Calculated properties

| compound | symmetry | system | functional | D(E) averaged from about 0.2 eV below to about 0.2 eV above EF [states/eV per atom] | spin polarization near EF [%] | maximum atom-resolved spin moment [Bohr magnetons] |
|---|---|---|---|---|---|---|
| La2RuFeSi4 | Amm2 | (010) face, 6.3 Å film | PBEsol | 0.825 | -15.80 | 1.576 |